First-principles data

bare RuAl(110), surface Ru atom (bonded to 6 Al and 4 Ru, and to C and Ga of the adsorbate; 0.2 Å above the adsorbate-free surface's top heavy atom; one of 2 alike) beside intact adsorbed GaMe3, coverage 1.00 per nm²
functional: PBEsol ΔSCF on r²SCAN+rVV10 geometries
remark: its lab check passed, but had no case like this; at best metastable, as a reacted form is lower
core-level Ru 3d5/2 binding-energy shift (relative to the substrate's own line): 0.13 eV